Simulation summary

1. diamond-cubic Ge [Fd-3m], interstitial K, with the pure elements as reservoirs: HSE (remark: an unsure finite-size correction; a lower state may be missing; not checked against measurements) energy of defect formation with the Fermi level at the gap centre 3.24 eV, defect charge state q (E$_F$ at midgap) 1 e, E$_{form}$ at the VBM (q = +1) 2.87 eV